Calculated properties

We ran MACE-MPA-0+D3(BJ) (machine-learned potential) on ZrSiS in P4/nmm and found that its G_VRH is 112.8 GPa, its Young's modulus E in the Hill approximation is 274.3 GPa, its c11 is 299.8 GPa, its c12 is 124.4 GPa, its c13 is 83.47 GPa and its c33 is 274.8 GPa.